Simulation summary

Crystal, Symmetry, Functional, Calculated energy difference ΔE (absorption onset minus band gap) [eV], Direct-transition absorption onset at α = 10 × 10⁴ cm⁻¹ [eV], Absorption coefficient at 589 nm from direct transitions [per μm], Ideal PCE at 0.5 μm absorber thickness (direct transitions only) [%]
tetragonal Ni2ZnO4, No. 141, r2SCAN+U shifted to the HSE06 gap, 0.36, 2.12, 8.5, 17.9